First-principles data

trigonal VBaSbO₆ (No. 163)
functional: r2SCAN
dE_g/dP: -2.8 meV/GPa
calculated band gap volume deformation potential: 0.24 eV
calculated logarithmic volume derivative of the minimum direct bandgap: 0.24 eV
bulk modulus of elasticity: 88.4 GPa

NaCl-type ZrP
functional: r2SCAN
electronic density of states at the Fermi level N(E_F): 0.45 per eV per atom

hexagonal AgDySi (No. 189)
functional: r2SCAN
reflectance at 450 nm: 48 %
reflectance at 550 nm: 46 %
reflectance at 633 nm: 46 %
reflectance at 650 nm: 47 %

tetragonal CmSiO₄ (No. 141)
functional: r2SCAN
Cm 6d PDOS at E_F (states/eV/Cm atom): 0.051
Cm 5f PDOS at E_F (states/eV/Cm atom): 0.94
Si 3p contribution to N(E_F) in states per eV per Si atom: 0.010
O 2p contribution to N(E_F) in states per eV per O atom: 0.34

hexagonal Ba₂Ge₅Si₃O₁₈ (No. 174)
functional: r2SCAN
dE_g/dP: 56.3 meV/GPa
calculated band gap volume deformation potential: -7.00 eV
calculated logarithmic volume derivative of the minimum direct bandgap: -7.14 eV
bulk modulus of elasticity: 124 GPa

trigonal Ga₂Tl₂Sb₂O₇ (No. 164), Sb-121 Mossbauer data
functional: r2SCAN
δ_IS (Sb, rel. to InSb): -1.18 mm/s
antimony nuclear quadrupole coupling e²Qq: 14.83 mm/s
electric field gradient V_zz at Sb: -33.8 ×10²¹ V/m²
Sb-site field-gradient asymmetry parameter: 0.00

trigonal Cu₂LaBaSb₂ (No. 164)
functional: r2SCAN+rVV10
average interband ε₂ between 800 and 2500 nm: 5.2

trigonal ThInTlCl₆ (No. 163)
functional: r2SCAN+rVV10
average volume per atom: 34.4 Å^3/atom